ordered Ga0.2Al0.8P(100) surface (space group I-4), 13.0 Å thin film / PET-OMat-S (machine-learned potential) / γ_surf: 1.45 J/m^2
Ga3PAsSb(010) surface (space group Cm), 6.2 Å thin film / DFT (PBEsol) / calculated energy band gap: 0.19 eV